DFT-r2SCAN run on Ta3VRu (C2/m) finished: mean Bader basin volume (Ta) = 16.5 Å³, mean Bader basin volume (V) = 11.9 Å³, mean Bader basin volume (Ru) = 19.1 Å³
DFT-r2SCAN run on ScPd2AuZn2 (P-3m1) finished: permittivity at 633 nm (ε1) = -5.0, permittivity at 633 nm (ε2) = 8.8